{"formula": "RuLiF6", "sg": "#149", "xc": "PBEsol", "bulk modulus [GPa]": 27}
{"formula": "Mg2CdZnO4", "sg": "I-42m", "case": "+2.4% biaxial strain in the (001) plane, other dimensions held", "xc": "r2SCAN+D3(BJ)", "lowest optical phonon at the zone centre (negative if imaginary) [cm⁻¹]": 127.2, "mean electronic relative permittivity": 3.732, "long-wavelength refractive index (mean over directions)": 1.932}
{"formula": "SnPdScMg", "sg": "#216", "xc": "SOGGA11", "lowest optical phonon at the zone centre (negative if imaginary) [cm⁻¹]": -38.62}
{"formula": "Bi3SbS4Br4", "sg": "#1", "case": "biaxial ε_∥ = +1.2%, (100) plane", "xc": "rVV10", "volume [Å³ per atom]": 28.8}
{"formula": "TiSrLi2O4", "sg": "#121", "xc": "PBEsol+D3(BJ)", "formation energy [eV per atom]": -2.82}
{"formula": "CaSiSeO6", "sg": "#149", "xc": "HSE06", "remark": "doubtful", "hole mass (harmonic mean over directions) [m_e]": 5.108}
{"formula": "Rb2AuBr", "sg": "R-3m", "xc": "r²SCAN", "electron effective mass [electron masses]": 0.41}
{"formula": "Ga2Lu2SiGe3O14", "sg": "#12", "xc": "HSE06", "remark": "doubtful: it includes the strain energy of another functional's geometry", "energy of mixing from Lu4SiGe3O14 and Ga4SiGe3O14 in the R-3m structure [meV/atom]": -6.907}
{"formula": "ScMgSi2", "sg": "#123", "case": "at the lattice parameters of MgScGe2", "xc": "MS-B86bl", "density of states within about 0.2 eV of the Fermi level [states/eV per atom]": 0.472}
{"formula": "AlZn3", "sg": "R-3m", "case": "-3% biaxial strain in the (0001) plane", "xc": "r2SCAN-L", "volume [Å³ per atom]": 15.1}
{"formula": "WRh2Cu", "sg": "Pmmm", "xc": "r²SCAN", "volume [Å³ per atom]": 13.7}
{"formula": "Ga2BaSe2Te2", "sg": "#66", "xc": "r2SCAN+SOC", "electron effective mass [electron masses]": 0.35}
{"formula": "Sc3InO", "sg": "Pmmm", "xc": "optB88-vdW", "density of states within about 0.2 eV of the Fermi level [states/eV per atom]": 0.593}
{"formula": "MgZn5S2Te4", "sg": "P3m1", "xc": "r2SCANh", "calculated band gap [eV]": 1.51}
{"formula": "SrCaZrPbO6", "sg": "R3", "case": "+0.8% uniaxial strain along [1-100]", "xc": "G0W0+BSE", "binding energy of the lowest direct exciton [eV]": 0.509, "refractive index at 589 nm with excitons": 2.312}
{"formula": "Sn3Ir3Ru3In2Mg", "sg": "#44", "xc": "r2SCAN+SOC", "density of states within about 0.4 eV of the Fermi level [states/eV per atom]": 0.262, "energy of mixing from MgRuIrSn and InRuIrSn in the F-43m structure [meV/atom]": -26.51}
{"formula": "FeCa2O2F2", "sg": "#139", "xc": "HSE06", "lowest optical phonon at the zone centre (negative if imaginary) [cm⁻¹]": 119.5}
{"formula": "Ga3Hg3Te2SeI3", "sg": "#157", "xc": "PET-MAD-S 1.6+D3(BJ) (machine-learned potential)", "shear modulus (Hill average) [GPa]": 13.82, "Young's modulus (Hill average) [GPa]": 34.78, "highest zone-centre vibration of the computed cell [cm⁻¹]": 249.1, "energy of mixing from HgGaTeI and HgGaSeI in the P3m1 structure [meV/atom]": -0.498, "Poisson's ratio (Hill average)": 0.258}
{"formula": "Co2Ba2OSe2F2", "sg": "#139", "xc": "SevenNet-l3i5 (machine-learned potential)", "elastic constant C44 [GPa]": 18.46, "Poisson's ratio (Hill average)": 0.342, "longitudinal speed of sound in a polycrystal [km/s]": 4.240, "transverse speed of sound in a polycrystal [km/s]": 2.078, "elastic Debye temperature [K]": 258.6}
{"formula": "AlGaN2", "sg": "R3m", "case": "-0.8% biaxial strain in the (0001) plane", "xc": "LDA", "energy relative to the unstrained cell [meV/atom]": 2.355, "mean in-plane stress, positive in tension [GPa]": -4.040}
{"formula": "Si2GeSn", "sg": "R3m", "case": "+2.4% biaxial strain in the (0001) plane", "xc": "r²SCAN", "volume [Å³ per atom]": 25.1}
{"formula": "CsKO2", "sg": "C2/c", "xc": "LDA", "hole mass (harmonic mean over directions) [m_e]": 3.495}
{"formula": "chalcopyrite ZnSiSb2", "case": "biaxial ε_∥ = -0.5%, (100) plane", "xc": "PBEsol", "calculated smallest direct gap [eV]": 0.595}
{"formula": "ZnPt2Sc", "sg": "#139", "case": "-1.5% [100] uniaxial strain", "xc": "SCAN+rVV10", "density of states within about 0.2 eV of the Fermi level [states/eV per atom]": 0.278, "mean Fermi velocity [10⁵ m/s]": 8.064, "energy relative to the unstrained cell [meV/atom]": 1.804, "uniaxial stress, positive in tension [GPa]": -2.309}